Calculated properties

With HSE06 on r2SCAN geometries, we obtain for a Zn atom (neighbours O at 1.95, 2.01, 2.06, 2.09 and 2.13 Å; nearest metal Ga at 2.97 Å; 4.4 Å from the defect) at interstitial H (charge 0; as H on metal; nearest metals Zn at 1.7 Å, Ga at 2.1 Å, Zn at 2.8 Å, Ga at 3.2 Å and In at 3.4 Å) in amorphous InGaZnO4 (cooled at 3 K/ps) (remark: a learned potential made the glass; this form is never the stable one in HSE06) a net s spin on the atom (in its PAW sphere) of 0.000 electrons, a net p spin on the atom (in its PAW sphere) of 0.001 electrons and a net d spin on the atom (in its PAW sphere) of 0.003 electrons.